Simulation summary

| Compound | Space group | Functional | Anisotropic Eliashberg T_c (r2SCAN) [K] | experimental value |
|---|---|---|---|---|
| Cr3BeSiB4 | Imm2 | anisotropic Eliashberg theory in r2SCAN | 1.5 | - |
| Zr2O3 (zirconium sesquioxide) | P4_2/nmc | anisotropic Eliashberg theory in r2SCAN | 1.9 | - |
| Mo2Tc | I4/mmm | anisotropic Eliashberg theory in r2SCAN | 16.7 | - |
| PdTe2 (palladium ditelluride) | Pa-3 | anisotropic Eliashberg theory in r2SCAN | 5.3 | PdTe2 (C6, P-3m1): superconducting temperature = 1.69 K |
| Tb4Sc3Se7 | R-3m | anisotropic Eliashberg theory in r2SCAN | 7.3 | - |
| Y2Sc3Se5 | R-3m | anisotropic Eliashberg theory in r2SCAN | 1.4 | - |
| TiVAl4B12 | P6mm | anisotropic Eliashberg theory in r2SCAN | 4.5 | - |
| Ti3TaS4 | P-6m2 | anisotropic Eliashberg theory in r2SCAN | 0.0 | - |